- monoclinic MoNbO2F6 (C2), temperature: 300: Boltzmann equation in r2SCAN+U+rVV10 avg. phonon Γ/ω (r2SCAN+U+vdW, 300 K) 3.1 %, wave-like tunneling fraction of the lattice thermal conductivity at 300 K from the Boltzmann transport equation with r2SCAN+U 9.49 %
- Co7Si6O12Cl14 (P-3), temperature: 300: Boltzmann equation in r2SCAN+U+rVV10 avg. phonon Γ/ω (r2SCAN+U+vdW, 300 K) 2.5 %, wave-like tunneling fraction of the lattice thermal conductivity at 300 K from the Boltzmann transport equation with r2SCAN+U 13.71 %